Q: What does DFT (LDA) give for a neutral Al vacancy defect (VAl) (site 3 of 3) in Al3Ga3P4As2 in Pm, monoclinic (24-atom host supercell) (remark: doubtful)?
A: The net spin moment of the cell is 0.099 μB and the largest spin moment on one atom is 0.022 μB.

Task: estimate the PET-OMat-S (machine-learned potential) result for Al4CoRh5 in P4/mmm, tetragonal (remark: without LO-TO splitting).
Answer: highest zone-center phonon 391 cm-1

Task: estimate the hybrid DFT (HSE06) result for PtNi(001) surface in I4_1/amd, tetragonal (t_film = 7.6 Å) (remark: doubtful: it includes the strain energy of another functional's geometry).
Answer: surface energy 1.8 J/m2

Q: What does DFT (PBEsol) give for Pd9TaY2 in P4/mmm, tetragonal?
A: The density of states within about 0.4 eV of the Fermi level is 0.198 states/eV per atom.

Q: What does PET-OMat-S (machine-learned potential) give for Pt on the Fe site (PtFe) in GaNiFeNb in I-4m2, tetragonal (1 in every 8 substituted)?
A: The substitution energy is -0.8 eV.

Q: What does r2SCAN+D3(BJ)-ATM give for SnAg2Se3(010) surface in Cmc2_1, orthorhombic (t_film = 11.0 Å)?
A: The ionization potential is 5.7 eV.

Q: What does DFT (LDA) give for Cr4MnTi3 in Im-3m, cubic (remark: doubtful: it includes the strain energy of another functional's geometry)?
A: The formation energy is 0.0 eV/atom.

Q: What does HSE12s give for GaAg8(110) surface in I4/mmm, tetragonal (t_film = 12.1 Å)?
A: The calculated band gap is 0.0 eV.

Q: What does DFT (r2SCAN) give for RhSbO4(010) surface in P2_1/c, monoclinic (t_film = 4.6 Å)?
A: The ionization potential is 7.5 eV.

Task: estimate the hybrid DFT (HSE06) result for Ga on the Au site (GaAu) (next to 2 In, 4 Mg and 3 Y) in InAu3Y3Mg2 in Cm, monoclinic (1 in every 9 substituted).
Answer: substitution energy 0.6 eV

Q: What does DFT (PBEsol) give for a neutral Ge vacancy defect (VGe) (site 2 of 10) in SnGe5 in P3m1, trigonal (Sn-rich case, periodic cell with 48 atoms)?
A: The formation energy is 2.2 eV.

Q: What does DFT (PBEsol) give for Mn substituting for Hf in cotunnite HfO2 in Pnma (1 in 8)?
A: The substitution energy is 6.5 eV.

Task: estimate the PET-MAD-S 1.6 (machine-learned potential) result for Al2S2Se in I4_1md, tetragonal.
Answer: bulk modulus 32 GPa

Q: What does DFT (PBEsol) give for HfTeH2(11-20) surface in R3m, rhombohedral (t_film = 7.1 Å)?
A: The surface energy is 0.8 J/m2.

Task: estimate the DFT (PBEsol) result for a neutral Ni-on-Ga antisite (NiGa) in GaNiCoFe in I-4m2, tetragonal (32-atom host supercell).
Answer: density of states within about 0.4 eV of the Fermi level 0.707 states/eV per atom, spin polarisation near the Fermi level -41.52 %, net spin moment of the cell 32.99 μB and largest spin moment on one atom 2.709 μB

Task: estimate the r2SCAN+D3(BJ)-ATM result for neutral C at an interstitial site (C_i) in SnZn5Ca6 in Immm, orthorhombic (pure-element reservoirs, 24-atom supercell).
Answer: formation energy 0.9 eV

Task: estimate the DFT (r2SCAN) result for In2Ni4Sr in I4/mcm, tetragonal.
Answer: lattice constant a 7.889 Å, lattice constant c 7.815 Å, density 7.538 g/cm³, mean distance to the nearest neighbour 2.577 Å and shortest distance between two atoms 2.401 Å

Q: What does hybrid DFT (HSE06) give for VCo in Pm-3m, cubic?
A: The density of states within about 0.2 eV of the Fermi level is 0.245 states/eV per atom, the spin polarisation near the Fermi level is 67.54 % and the largest spin moment on one atom is 1.833 μB.

Q: What does DFT (r2SCAN) give for NiCo2(001) surface in I4_1/amd, tetragonal (t_film = 10.3 Å)?
A: The magnetic moment is 1.4 μB/atom.

Task: estimate the DFT (r2SCAN) result for K2NiF4-type Ca2SiO4(001) surface in I4/mmm, tetragonal (t_film = 5.8 Å).
Answer: ionization potential 4.1 eV

Task: estimate the DFT (r2SCAN) result for Al3Ga2PdMg3(10-10) surface in P-62m, hexagonal (t_film = 11.9 Å).
Answer: density of states within about 0.2 eV of the Fermi level 0.320 states/eV per atom

Task: estimate the hybrid DFT (HSE06) result for CuPd2Hf(110) surface in P4/mmm, tetragonal (t_film = 9.4 Å) (remark: doubtful).
Answer: density of states within about 0.2 eV of the Fermi level 0.311 states/eV per atom

Task: estimate the PBEsol+DMFT result for Fe6SiSn2 in P-62m, hexagonal.
Answer: largest lasting moment of a d shell in the paramagnet 1.855 μB, largest instantaneous moment of a d shell 2.305 μB and mass enhancement of the quasiparticles 4.176

Task: estimate the DFT (PBEsol) result for CuPt3(11-20) surface in R-3m, rhombohedral (t_film = 8.2 Å).
Answer: density of states within about 0.2 eV of the Fermi level 1.572 states/eV per atom

Q: What does DFT (r2SCAN) give for Mo on the Cr site (MoCr) in C11b AlCr2 (Mo doping level: 5.56%)?
A: The lattice constant a is 2.947 Å, the lattice constant c is 8.663 Å, the mean distance from the doped site to its 4 nearest neighbours is 2.446 Å and the change in volume per atom is 1.550 %.

Task: estimate the DFT (r2SCAN) result for In2Sc2Y2O in I4/mmm, tetragonal.
Answer: density of states within about 0.4 eV of the Fermi level 0.507 states/eV per atom

Task: estimate the OFR2 result for a neutral Nb vacancy defect (VNb) in MoWNbTa in Cmm2, orthorhombic (36-atom host supercell).
Answer: density of states within about 0.4 eV of the Fermi level 0.761 states/eV per atom

Task: estimate the HISS result for RhLi2K2O4 in C2/m, monoclinic.
Answer: calculated gap between filled and empty levels 2.201 eV and largest spin moment on one atom 0.693 μB

Q: What does DFT (r2SCAN) give for a neutral O vacancy defect (VO) (site 4 of 5) in MnLiPO5 in P-1, triclinic (32-atom host supercell)?
A: The net spin moment of the cell is 0.000 μB and the largest spin moment on one atom is 3.234 μB.

Task: estimate the DFT (r2SCAN) result for a neutral Ti vacancy in ZrTiFe2 in P4/mmm (32-atom cell) (remark: doubtful: the result may have an error that comes from the set-up or the analysis).
Answer: mean outward shift of the defect site's first shell of neighbours 0.071 Å

Task: estimate the rev-vdW-DF2 result for a neutral Rh-on-Ge antisite (RhGe) in Al4RhYGe2 in R-3m, rhombohedral (pure-element reservoirs, 32-atom supercell) (remark: doubtful: it includes the strain energy of another functional's geometry).
Answer: formation energy 0.2 eV

Q: What does DFT (LDA) give for a neutral B vacancy defect (VB) (site 3 of 3) in AlB2P3 in Pmm2, orthorhombic (pure-element reservoirs, 48-atom supercell) (remark: doubtful: it includes the strain energy of another functional's geometry)?
A: The formation energy is 2.1 eV.